{"compound": "ScHf2Sb", "space_group": "Cmcm", "method": "r2SCAN meta-GGA", "absorption of a small sphere in water (400 to 700 nm) [μm²/μm³]": 14, "absorption of a small sphere in water (700 to 1350 nm) [μm²/μm³]": 6.1}
{"compound": "Ca3Pt7B2", "space_group": "R-3m", "method": "r2SCAN meta-GGA", "absorption of a small sphere in water (400 to 700 nm) [μm²/μm³]": 20, "absorption of a small sphere in water (700 to 1350 nm) [μm²/μm³]": 3.7}
{"compound": "Ag2SbTe3", "space_group": "Immm", "method": "r2SCAN+rVV10", "absorption of a small sphere in water (400 to 700 nm) [μm²/μm³]": 13, "absorption of a small sphere in water (700 to 1350 nm) [μm²/μm³]": 4.9}
{"compound": "Sc2CoNiGa10", "space_group": "P4/mmm", "method": "r2SCAN meta-GGA", "absorption of a small sphere in water (400 to 700 nm) [μm²/μm³]": 10, "absorption of a small sphere in water (700 to 1350 nm) [μm²/μm³]": 4.8}
{"compound": "TaVNiPt", "space_group": "Pmmm", "method": "r2SCAN meta-GGA", "absorption of a small sphere in water (400 to 700 nm) [μm²/μm³]": 13, "absorption of a small sphere in water (700 to 1350 nm) [μm²/μm³]": 3.9}
{"compound": "YRuPd2Ga4", "space_group": "R-3m", "method": "r2SCAN meta-GGA", "absorption of a small sphere in water (400 to 700 nm) [μm²/μm³]": 16, "absorption of a small sphere in water (700 to 1350 nm) [μm²/μm³]": 5.9}
{"compound": "tellurium (Te)", "space_group": "Pm-3m", "method": "r2SCAN+rVV10", "absorption of a small sphere in water (400 to 700 nm) [μm²/μm³]": 1.5, "absorption of a small sphere in water (700 to 1350 nm) [μm²/μm³]": 0.24}
{"compound": "La2Au4Ga3Sn", "space_group": "P-4m2", "method": "r2SCAN meta-GGA", "absorption of a small sphere in water (400 to 700 nm) [μm²/μm³]": 20, "absorption of a small sphere in water (700 to 1350 nm) [μm²/μm³]": 6.4}